Computed values

amorphous InGaZnO4 of low density (5.53 g/cm³), In atom (with a share of the trapped electrons; neighbours O at 2.14, 2.21, 2.22 and 2.36 Å; H at 1.96 Å; nearest metal Zn at 2.80 Å; 1.93 Å from the defect) at an O vacancy with one H 2.2 Å away (charge -1; as H on metal; the missing O was bonded to 2 In and 1 Ga; the metals nearest to the vacant site are In at 1.4 Å, In at 1.9 Å, Ga at 2.9 Å, Zn at 3.0 Å and Ga at 3.1 Å) / r2SCAN (remark: a learned potential made the glass; it may ionize in a larger cell; metals trap two of the electrons, and in HSE06 such forms are almost never as stable as charge +1) / defect-induced increase in the s-electron population of the atom's sphere 0.06
bare θ-TaN(0001), ending in Ta, N atom (in C4H12NSi; bonded to 2 C and Si, and to Ta of the surface) of reacted SiMe2(NMe2)2 (split into C4H12NSi (on Ta) and C2H6N (on Ta)), coverage 1.12 per nm² / r2SCAN ΔSCF on r2SCAN+rVV10 geometries (remark: not checked against measurements; the surface is metastable, as it has a lower form; other products may be lower) / work-function-corrected N 1s BE shift (adsorbate-free surface Φ added) relative to N bonded to 2 C and Si in gas-phase Me2Si(NMe2)2 0.53 eV / initial-state part of the N 1s shift (relative to N bonded to 2 C and Si in gaseous SiMe2(NMe2)2, after adding the adsorbate-free surface's work function) 3.03 eV / final-state (screening) part of the N 1s shift (relative to N bonded to 2 C and Si in gaseous SiMe2(NMe2)2, after adding the adsorbate-free surface's work function) -2.50 eV
clean Ta(110) surface after uptake of 19.6 O atoms/nm², 0.92 nm² surface cell / RPBE//r2SCAN+rVV10 (remark: a rebuilt layer, which a real surface needn't reach; r2SCAN+rVV10 missed its lab check on level shifts) / vacuum level relative to the Fermi level 3.92 eV / ΔΦ relative to the unmodified surface -0.72 eV
bare Mo(110), O atom (bonded to C, and to 2 Mo of the surface) of intact adsorbed HCHO, coverage 0.89 per nm² / r2SCAN ΔSCF on r2SCAN+rVV10 geometries (remark: not checked against measurements) / ΔBE(O 1s) vs. O bonded to C in HCHO(g) (adsorbate-free surface work function Φ added) -3.61 eV / O 1s BE shift, initial-state part (adsorbate-free surface WF added, reference: O bonded to C in gas-phase HCHO) 1.04 eV / electronic relaxation part of the work-function-corrected oxygen 1s XPS shift vs. O attached to C in HCHO vapour (Φ of the adsorbate-free surface added) -4.65 eV
interstitial F near the interface of HfO2/SiO2 on Si(001) (model 2), 0.2 Å into the amorphous SiO2 from interface 3, the second interface of SiO2 with HfO2, bonded to 1 Hf at charge -1, Fermi level at the VBM of Si, against F2 molecules / HSE06 (remark: one site in one model; not checked against measurements) / formation energy (q = -1) -2.76 eV
F-bearing amorphous HfO$_2$, rearranged, recoil ejection of HfF from the surface, Hf at z$_{top}$ − 3.49 Å (z$_{top}$ = highest atom), HfF kicked as one unit along the outward normal with its shared ligands, bonded to the surface via 4 Hf-O, 2 Hf-F and 1 F-Hf, A = 1.19 nm², T = 0 K / HSE06 on r2SCAN geometries (remark: not checked against measurements; a learned potential made the glass) / neutral HfF removal energy at frozen geometry 21.65 eV
splitting of surface-bound MoO$_2$Cl$_2$ into adsorbed MoOCl$_2$ and one oxygen adatom on the silicon-terminated (112) face of tetragonal MoSi$_2$ precovered with 7.3 hydrogen atoms per square nanometer, surface cell area 1.24 nm² / optB88-vdW//rev-vdW-DF2 (remark: the same calculation in rev-vdW-DF2 missed its lab check on clean surfaces' barriers; the surface itself rearranges; the layer rearranges into a higher form than its reference, and a lower one may exist; an adsorbed state may be short-lived; it may split as it lands) / activation energy from the adsorbed reactant 0.67 eV
amorphous Hf2Si2O5N2, reaction Hf-O + NH3 → Hf-NH2 + H-O of one molecule with one Hf-O bond, at one 2.33 Å bond picked as typical, with the attacked Hf bonded to 5 O and 2 N, and the leaving O to 1 Si and 2 Hf at angles of 87° and 108° to the bond / rev-vdW-DF2 on r2SCAN+rVV10 geometries (remark: barely checked against measurements; a learned potential made the glass; other bonds change too; probably about 0.2 eV too low, to judge by coupled cluster on molecules; the search is unsure in glasses with a metal; includes the molecule's move from another atom, where it may react more easily; the attacked bond doesn't fully break) / E$_{act}$ with respect to the molecule's most favorable state next to the bond 1.35 eV
combined attack of H$_3$PO$_4$ and H$_3$O⁺ on a SiF$_3$-OSiH$_3$ cluster representing SiO$_2$ with Si–O bond rupture in aqueous medium, reactants plus 3 explicit H2O, preformed etchant complex conc. 1 M, associative mechanism / r2SCAN-D4/SMD//B3LYP-D4 (remark: this method missed its lab check; no saddle was found, so a constrained structure stands in for it) / ΔG(separated reactants → Si-O cleavage TS3) at 25 °C 56.7 kJ/mol
gas-phase ligand exchange Cu(P(CH3)3)(acac) + AlCl3 → Cu(P(CH3)3)Cl + Al(acac)Cl2, acac: acetylacetonate / PW6B95-D3(BJ)//ωB97X-D3(BJ) (remark: not checked against measurements; a lower saddle may exist) / ΔH‡(298 K) relative to separated reactants on the singlet surface -176.1 kJ/mol
a-InGaZnO (In:Ga:Zn = 5:1:3), O atom (neighbours Zn at 2.03 Å (which has 5 O), Zn at 2.06 Å (5 O), In at 2.08 Å (5 O), In at 2.32 Å (5 O)), sample 6, generated by quenching, no defect introduced / LAK ΔSCF on r2SCAN geometries (remark: not checked against measurements; a learned potential made the glass) / ΔE$_B$(O 1s) with respect to the pristine-film O average -0.27 eV
reaction of the F⁻ anion with SiH$_2$F–GeH$_3$ (model compound for SiGe) that cleaves the Si–Ge linkage in water, 3 extra explicit H2O, [etchant] = 1 M, associative pathway / PBE0-D3(BJ)/SMD//B3LYP-D4 (remark: this method missed its lab check) / G(TS2) − G(separated reactants) for the Si–Ge bond-breaking step at 25 °C 39.1 kJ/mol / Gibbs free energy change at 25 °C from the separated reactants to the second intermediate, with the bond broken and a new group bonded to the central atom 40.7 kJ/mol
Nb-doped MgZnO$_2$ (Pmc2₁) with 3.12% of the Mg sites replaced by Nb (6.6×10²⁰ cm⁻³), chemically ordered alloy, periodic neutral impurities, r2SCAN lattice of the undoped host, spin-orbit coupling neglected / r2SCAN (remark: not checked against measurements) / ε$_F$ − ε$_c$ for the undoped host with a jellium background at matched electron concentration 0.754 eV
TaSi2 in P6222, Cl migration by the interstitial mechanism, in the slowest direction, along [001] / RPBE + harmonic transition-state theory on rescaled r2SCAN geometries and vibrations (remark: not checked against measurements; one saddle of the network is mostly a move of host atoms, with an assumed prefactor; most of the impurity would be trapped at vacancies, so a measured diffusivity would be lower) / log10 diffusivity (m²/s, T = 100 °C) -18.3 / log10 diffusivity (m²/s, T = 400 °C) -13.4 / log10 diffusivity (m²/s, T = 800 °C) -11.2 / diffusion E$_a$ (local Arrhenius slope, 400 °C) 0.81 eV / base-10 logarithm of the Arrhenius prefactor for diffusion in m²/s at 400 °C -7.4
the reaction NH3* → NH2* + H* on Ru(0001) precovered with 3.9 C2H5 per nm², 1.02 nm² cell / harmonic transition-state theory on RPBE//rev-vdW-DF2 / log10 k$_{fwd}$ (s⁻¹) at 200 °C 2.0 / log10 k$_{fwd}$ (s⁻¹) at 300 °C 4.0 / log10 k$_{fwd}$ (s⁻¹) at 400 °C 5.3 / log10 of the reverse reaction rate per site in s⁻¹ at unit coverages and 300 °C 0.8 / log10 of the probability of reaction per impinging gas molecule at 300 °C, provided the layer does not block it -11.9
0°-aligned (parallel) bilayer of GeI$_2$ on its sliding path from AbC–AbC to AbC–BcA stacking, stacking sequence read from the bottom up, capital letters denote anions / r2SCAN+rVV10 (remark: not checked against measurements) / binding energy between the layers in AbC AbC stacking 12.51 meV/Å^2 / sliding activation energy out of AbC AbC stacking 16.88 meV per unit cell / areal sliding energy barrier out of AbC AbC stacking 1.094 meV/Å^2 / energy barrier for sliding out of AbC BcA stacking 13.13 meV per unit cell / maximum interlayer shear stress for sliding out of AbC AbC stacking 217 MPa
an SnS-type monolayer of SnSiS2 (Si and S above, Sn and S below), relaxed from a polar start / LDA (remark: not checked against measurements; another form is lower than the polar one) / VBM relative to the vacuum level above -5.364 eV / E$_{CBM}$ − E$_{vac}$ (top side) -4.629 eV
R3m γ-InSe with 6.25% Br_Se (Br concentration 1.1×10²¹ cm⁻³), bulk layered crystal, charge-neutral dopants in a periodic supercell, site adjacent to 3 In (upper half of its layer in z), lattice of the undoped host from r2SCAN+rVV10, local symmetry 3m, spin-orbit omitted / TASK on r2SCAN+rVV10 geometries (remark: not checked against measurements; another form is close in energy, and other methods may prefer it; its carriers are neither clearly free nor bound) / computed average majority-spin in-gap impurity band energy relative to the VBM 1.23 eV / computed in-gap impurity band minimum above the VBM (majority spin) 0.82 eV / computed in-gap impurity band (IB) upper edge for majority spin (VBM = 0) 1.39 eV / degree of filling of the spin-majority impurity band in the forbidden gap 100 % / Br-projected weight of the in-gap impurity band (majority spin) 9 % / combined contribution of the sites adjacent to the Br dopant to the spin-majority defect band in the gap 37 %
amorphous gallium-zinc oxide (1:1 Ga:Zn), Zn atom (bonded to 5 O; 3.47 Å from the defect) at an O vacancy holding one H (charge +1; as H on metal; the missing O was bonded to 2 Ga and 1 Zn; nearest metals Zn at 1.9 Å, Ga at 2.0 Å, Ga at 3.1 Å, Zn at 3.3 Å and Zn at 3.5 Å) / LAK on r2SCAN geometries (remark: such values missed their lab check; a learned potential made the glass) / ⁶⁷Zn quadrupole coupling C_Q (eQV_zz/h) 13.4 MHz
rearranged amorphous SiO$_2$ with OH, then modified by adding 1.4 HCl per nm², recoil ejection of SiCl(OH) from the surface, SiCl(OH) given 17.84 eV along the outward surface normal as one unit, bound by 2 Si-O bonds, Si 2.65 Å beneath the top atom, 1.45 nm² cell, T = 0 K, one MD run, leaving fragment counted as the kicked atoms and any ligands that stayed on them, without those that detached / r2SCAN molecular dynamics (remark: may be off, as the trajectory didn't conserve energy well; a learned potential made the glass) / perpendicular kinetic energy of the ejecting fragment, t = 8.22 fs 15.18 eV / perpendicular kinetic energy of the ejecting fragment, t = 16.79 fs 10.88 eV / perpendicular kinetic energy of the ejecting fragment, t = 28.77 fs 6.07 eV / perpendicular kinetic energy of the ejecting fragment, t = 43.65 fs 3.47 eV / perpendicular kinetic energy of the ejecting fragment, t = 64.61 fs 1.50 eV / perpendicular kinetic energy of the ejecting fragment, t = 108.78 fs 0.09 eV
HCOOH on Ir(111) at an initial Cp coverage of 1.9 nm⁻², surface cell area 1.61 nm² / rev-vdW-DF2 (remark: this method missed its lab check on clean surfaces; the layer has a lower arrangement that the search missed) / adsorption energy ΔE$_{ads}$ (exothermic negative) -0.60 eV
halfway point between AbBcBbA BcCaCcB and AbBcBbA CaAbAaC stacking in a parallel bilayer of MoSi$_2$N$_4$, P = 1 GPa along the layer normal, ABC notation starting at the bottom, uppercase for anion sites / HSE06-D3(BJ) on r2SCAN+rVV10 geometries (remark: not checked against measurements; sensitive to the layer spacing, which this method didn't relax) / energy (enthalpy) relative to AbBcBbA BcCaCcB stacking 20.99 meV per unit cell
amorphous SiOCN with 11 at.% H (Si$_{40}$O$_{40}$N$_{18}$C$_{10}$H$_{14}$ model), reaction Si-N + HBr → Si-Br + H-N of one molecule with one Si-N bond, single representative site, d(Si–N) = 1.73 Å, attacked Si coordination: 3 O + 1 N, leaving N coordination: 3 Si, ∠Si–N–Si = 115° and 122° to the breaking bond / transition-state theory on r2SCAN+rVV10 (remark: not checked against measurements; the glass is a bond-switching model; may be several orders of magnitude too high; the highest of 2 saddles; no tunnelling or back reaction) / log₁₀ of the elementary-step rate constant in s⁻¹ once the molecule has reached the bond, at 25 °C -27.3 / base-10 logarithm of the per-bond reaction rate in s⁻¹ under equilibrium with the gas phase (p = 1 bar, T = 25 °C) -27.6
a (110) superlattice of perovskite SrTiO3 and CaTiO3, 2 and 2 cation planes in turn, stress-free, space group P-1 / r2SCAN+rVV10 (remark: not checked against measurements) / maximum O displacement from the ideal position 0.45 angstrom
near-interface V_O–H defect in the o-Hf$_{0.5}$Zr$_{0.5}$O$_2$(100)/a-SiO$_2$ stack, located 0.7 Å inside the orthorhombic Hf$_{0.5}$Zr$_{0.5}$O$_2$ layer from interface 1 / r2SCAN (remark: one site in one model; the defect moves or rebonds away from this site; the passivant doesn't stay bonded at the defect; includes a wider rearrangement of the stack; its depth differs with its charge; not checked against measurements) / ΔE$_r$ of passivation by H$_2$ gas (ΔE$_r$ < 0 exothermic), E$_F$ = midgap of orthorhombic Hf$_{0.5}$Zr$_{0.5}$O$_2$ -0.31 eV
Mo$_3$Al in Pm-3n, Mn$_{Al}$ / optB86b-vdW on r2SCAN geometries (remark: not checked against measurements) / dissolution energy of Mn with elemental bulk Mn and Al as reference states 1.37 eV
adsorbate-free InP(110), etch step *InF + F2(g) → *InF-F + F (on 1 P), where F is shared with In (F2 splitting its F-F bond; once the site has reacted with 1 F2), 1.47 nm² surface cell / r2SCAN+rVV10 (remark: the saddle covers only a later part of the step) / indium-fluorine distance in the transition-state geometry, for the bond that forms 3.06 angstrom / F–F distance at the saddle point, bond broken by the reaction 2.74 angstrom / minimum possible magnitude of the TS imaginary frequency 69 cm^-1
rutile SnO2 in P42/mnm, Ta on Sn's site next to Zn on Sn's site, charge 0, spin 1/2, about Cs symmetry, nucleus: O with 2 Sn at 2.14 to 2.17 Å and 1 Zn at 2.27 Å, with the most spin / r2SCAN on HSE06 geometries (remark: in a test radical the isotropic part was over 25% off the all-electron value) / isotropic ¹⁷O HFCC -94.4 MHz / ¹⁷O dipolar hyperfine coupling T (A∥ = a$_{iso}$ + 2T) -117 MHz
adsorbed Al(C$_2$H$_5$)I$_2$ on the Al/Cu-terminated (001) facet of the η2 phase of CuAl (lattice parameters a > c > b) / optB88-vdW//rev-vdW-DF2 (remark: the same calculation in rev-vdW-DF2 missed its lab check on binding energies) / free energy of adsorption with harmonic vibrational contributions at 200 °C and 10 Pa -1.01 eV / free energy of adsorption with harmonic vibrational contributions at 300 °C and 10 Pa -0.73 eV / free energy of adsorption with harmonic vibrational contributions at 400 °C and 10 Pa -0.45 eV
amorphous In-Ga-Zn oxide (In:Ga:Zn = 2:1:3), Ga atom (neighbours O at 1.82, 1.83, 1.87 and 1.88 Å; nearest metal Zn at 3.15 Å), defect-free, quenched sample 7 / LAK ΔSCF on r2SCAN geometries (remark: not checked against measurements; a learned potential made the glass) / ΔE$_B$(Ga 2p) with respect to the pristine-film Ga average -0.08 eV
adsorbate-free Co (0001) facet, surface Co atom (bonded to 9 Co, and to Br of the adsorbate; level with the adsorbate-free surface's top heavy atom; one of 8 alike) beside reacted SiBr4 (split into BrSi (on Co) and 3 × Br (on Co)), coverage = 1.19/nm2 / RPBE ΔSCF on r2SCAN+rVV10 geometries (remark: its lab check passed, but had no case like this; other products may be lower; about the mean of a spin-split line) / binding energy offset of the cobalt 2p3/2 photoemission peak from the substrate's own peak -0.19 eV
Ti(0001) (clean surface), ordered monolayer of the amine C18H39N (R-NH2 → RNH2*, R = octadecyl), areal density 5.39 nm⁻², 2-molecule supercell / rev-vdW-DF2 (remark: this kind of calculation missed its lab check; r2SCAN+rVV10's magnetism here may be an artefact; such tilts were far too large; without spin, though the layer may be magnetic) / mean tilt angle θ of the tails relative to the surface normal 18.5 degrees